Within r²SCAN+rVV10, bare TiO₂-terminated tetragonal SrTiO₃(001) after adsorption of 14.9 HF per nm² (cell area 1.21 nm²) (remark: a rebuilt layer, which a real surface needn't reach; from a provisional projection) is found to have a mean F-Ti ICOHP for added F bonded to 1 Sr and 2 Ti of -2.51 eV, a mean F–Ti BO from ICOBI for added F bound to 1 Sr and 2 Ti of 0.27, a ⟨ICOHP⟩_F–Sr for added F bonded to 1 Sr and 2 Ti of -0.59 eV and a mean F–Sr BO from ICOBI for added F bound to 1 Sr and 2 Ti of 0.05.